DFT results

## film of ZrSiO4(110) [I41/amd] on CaSe(100) [Fm-3m]
r2SCAN+rVV10 results
work of separation: 0.544 J m⁻²
minimum distance across the interface d_min: 2.29 Å
interfacial dipole: 0.491 eV

## Zn3Mo2O9(10-2) [P21/m] on a BaGeF6(10-10) [R-3m] substrate
r2SCAN+rVV10 with HSE06 band edges results
Ev(Zn3Mo2O9) - Ev(BaGeF6): 3.15 eV
Ec(Zn3Mo2O9) - Ec(BaGeF6): -1.00 eV

## AlAs1−xSbx (x = 0.6875)/In0.1875Al0.4375Ga0.375Sb interface on a (001) In0.875Ga0.125As substrate
HSE06 with spin–orbit coupling results
Ec(In0.1875Al0.4375Ga0.375Sb) - Ec(AlAs0.3125Sb0.6875): 0.0708 eV
Ev(AlAs0.3125Sb0.6875) - Ev(In0.1875Al0.4375Ga0.375Sb): -0.522 eV
calculated Eg(AlAs0.3125Sb0.6875): 1.47 eV
calculated Eg(In0.1875Al0.4375Ga0.375Sb): 1.01 eV

## film of Mo2C(010) [Pbcn] on InS(010) [Pnnm]
r2SCAN+rVV10 results
minimum distance across the interface d_min: 2.25 Å

## Fm-3m Li2O(111) on P63/mmc BN(0001)
r2SCAN+rVV10 with HSE06 band edges results
Ev(Li2O) - Ev(BN): 1.55 eV
Ec(Li2O) - Ec(BN): 2.70 eV

## CdSe(0001) contacted by MoSi2
r2SCAN with HSE06 band edges results
remark: this method failed a lab check: a barrier's change between two contacts on one III–V crystal; this method failed a lab check: a barrier's change between two nitrides or other such compounds on Si or Ge
electron Schottky barrier: -0.186 eV
hole Schottky barrier: 1.60 eV

## Fe(110) [Im-3m] on CuAlTe2(110) [I-42d]
r2SCAN+rVV10 with HSE06 band edges results
remark: this method failed a lab check: a barrier's change between two metals on one substrate
electron Schottky barrier: 1.14 eV
hole Schottky barrier: 0.973 eV

## ZrSiS(001) [P4/nmm] on GeS(001) [Pnma]
r2SCAN+rVV10 with HSE06 band edges results
remark: this method failed a lab check: a barrier's change between two metals on one substrate
electron Schottky barrier: 0.741 eV
hole Schottky barrier: 0.947 eV

## RuAl(110) on BaO-ended BaZrO3(001) (cubic perovskite structure)
r2SCAN+rVV10 results
interfacial separation: 2.51 Å

## film of Lu2Sn2O7(110) [Fd-3m] on Xe(110) [Fm-3m]
r2SCAN+rVV10 results
work of separation: 0.153 J m⁻²
minimum distance across the interface d_min: 3.33 Å
interfacial dipole: 0.241 eV

## InAs(001) contacted by HfSi2
r2SCAN with HSE06 band edges results
remark: this method failed a lab check: a barrier's change between two contacts on one III–V crystal; this method failed a lab check: a barrier's change between two nitrides or other such compounds on Si or Ge
electron Schottky barrier: -0.388 eV
hole Schottky barrier: 0.637 eV

## P63/mmc Cr2AlC(0001) on R-3 NiTiO3(0001)
r2SCAN+rVV10 results
minimum distance across the interface d_min: 1.91 Å

## HgxZn1−xTe (x = 0.1875)/CdSe interface on a (001) GaSb substrate
HSE06 with spin–orbit coupling results
Ec(CdSe) - Ec(Hg0.1875Zn0.8125Te): -0.950 eV
Ev(Hg0.1875Zn0.8125Te) - Ev(CdSe): 0.891 eV
calculated Eg(Hg0.1875Zn0.8125Te): 1.45 eV
calculated Eg(CdSe): 1.39 eV

## film of Na2O(111) [Fm-3m] on TiO2(110) [P42/mnm]
r2SCAN+rVV10 results
work of separation: 0.525 J m⁻²
minimum distance across the interface d_min: 2.34 Å
interfacial dipole: -2.07 eV

## P63/mmc MnTe(11-20) on F-43m BeS(100)
r2SCAN+rVV10 with HSE06 band edges results
Ev(MnTe) - Ev(BeS): 3.10 eV
Ec(MnTe) - Ec(BeS): 0.0908 eV

## film of Sr3GeO(010) [Pnma] on RbAlF4(001) [P4/mbm]
r2SCAN+rVV10 results
work of separation: 0.684 J m⁻²
minimum distance across the interface d_min: 2.52 Å
interfacial dipole: 3.24 eV

## TaNbO2N2 [P21]
r2SCAN results
net spin moment: 0.00 Bohr magnetons per atom

## R-3c Fe2O3(01-12) on P63mc ZnO(11-20)
r2SCAN+rVV10 with HSE06 band edges results
Ev(Fe2O3) - Ev(ZnO): 0.331 eV
Ec(Fe2O3) - Ec(ZnO): 1.25 eV

## GdVO4(100) [I41/amd] on a RbCl(110) [Fm-3m] substrate
r2SCAN+rVV10 with HSE06 band edges results
remark: 4f levels left out
Ev(GdVO4) - Ev(RbCl): 0.0972 eV
Ec(GdVO4) - Ec(RbCl): -1.74 eV

## Ba3ZnNb2O9 [P-3m1]
r2SCAN results
E_f: -3.02 eV per atom

## titanium telluride (TiTe3) [P21/m]
r2SCAN+rVV10 results
E_f: -0.58 eV per atom

## film of NiSi3P4(100) [I-42m] on TaON(100) [P21/c]
r2SCAN+rVV10 results
work of separation: 0.709 J m⁻²
minimum distance across the interface d_min: 1.80 Å
interfacial dipole: -0.770 eV

## Si(001) contacted by LuSi
r2SCAN with HSE06 band edges results
electron Schottky barrier: 0.263 eV
hole Schottky barrier: 0.856 eV

## Mo3Ga(100) [Pm-3n] on Zr3GeO8(001) [I-42m]
r2SCAN+rVV10 with HSE06 band edges results
remark: this method failed a lab check: a barrier's change between two metals on one substrate
electron Schottky barrier: 1.48 eV
hole Schottky barrier: 4.24 eV

## Hf3Si2(110) [P4/mbm] on SnSb2Te4(0001) [R-3m]
r2SCAN+rVV10 with HSE06 band edges results
remark: this method failed a lab check: a barrier's change between two metals on one substrate
electron Schottky barrier: -0.0351 eV
hole Schottky barrier: 0.253 eV

## MoTe2(0001) [P63/mmc] on a GdVO4(100) [I41/amd] substrate
r2SCAN+rVV10 with HSE06 band edges results
remark: 4f levels left out
Ev(MoTe2) - Ev(GdVO4): 3.27 eV
Ec(MoTe2) - Ec(GdVO4): 0.0153 eV

## film of In(101) [I4/mmm] on Al4C3(0001) [R-3m]
r2SCAN+rVV10 results
remark: this method failed a lab check: work of separation
work of separation: 0.810 J m⁻²

## KLaTe2(11-20) [R-3m] on a Bi2O2Se(103) [I4/mmm] substrate
r2SCAN+rVV10 with HSE06 band edges results
Ev(KLaTe2) - Ev(Bi2O2Se): 0.369 eV
Ec(KLaTe2) - Ec(Bi2O2Se): 1.38 eV

## film of HoHg(110) [Pm-3m] on Nb5Se4(110) [I4/m]
r2SCAN+rVV10 results
work of separation: 1.71 J m⁻²
minimum distance across the interface d_min: 2.77 Å
Φ(HoHg) − Φ(Nb5Se4): 0.147 eV

## barium calcium phosphide (Ba2CaP2) [Cmcm]
HSE06 with spin-orbit coupling where it matters, at 300 K results
density of states effective mass for electrons mde with the HSE06 hybrid functional: 0.48 m_0

## Cu3VS4(110) [P-43m] on a Si(110) [Fd-3m] substrate, lattice match 2
r2SCAN+rVV10 with HSE06 band edges results
Ev(Cu3VS4) - Ev(Si): -0.812 eV
Ec(Cu3VS4) - Ec(Si): 0.0738 eV

## HgCdTe2(100) [P-4m2] [zincblende (110)] on a NdPO4(001) [P21/c] substrate
r2SCAN+rVV10 with HSE06 band edges results
remark: 4f levels left out
Ev(HgCdTe2) - Ev(NdPO4): 3.75 eV
Ec(HgCdTe2) - Ec(NdPO4): -3.33 eV